Computed values

Within GGA-PBEsol, the neutral As vacancy in InAlAsSb [#31] (32-atom cell, from the pure elements) is found to have an E_form of 2.60 eV. Within r²SCAN, PbF3 (0 0 1) [#225] (13.5 Å film) is found to have a γ_surf of 0.18 J/m². Within r²SCAN, a Ru-for-Rh substitution in Rh4GaAl3 [#123] (1 in 16) is found to have a substitution energy of 0.28 eV. Within LAK, neutral S on the Re site in MoReS2Te2 [#44] (24-atom cell, from the pure elements) (remark: doubtful: it includes the strain energy of another functional's geometry) is found to have an E_form of 3.25 eV.